Ag3GeO4 (P-43n)
functional: DFT-r2SCAN
largest site-resolved magnetic moment: 0.16 Bohr magnetons
μ_0M_s: 0.11 T
absolute value of the spin polarization at EF: 79 %
energy of the lowest non-ferromagnetic order relative to the ferromagnetic state: 10 meV per magnetic atom

Ti5FeCo6 (Immm)
functional: DFT-r2SCAN
largest site-resolved magnetic moment: 3.22 Bohr magnetons
μ_0M_s: 0.68 T
absolute value of the spin polarization at EF: 58 %
energy of the lowest non-ferromagnetic order relative to the ferromagnetic state: 34 meV per magnetic atom